According to SevenNet-0 (machine-learned potential), monoclinic Mg5ZnS6 [C2/m] (+2% uniaxial strain along [100], other dimensions held) has an E_strained − E_unstrained of 2.761 meV per atom and a uniaxial tensile stress (negative in compression) of 2.477 GPa.